First-principles data

| Crystal | Symmetry | System | Theory | net magnetization [μ_B/atom] |
|---|---|---|---|---|
| scandium bismuth iron oxide (ScBiFe₂O₆) | R3 | FM | WC | 0.60 |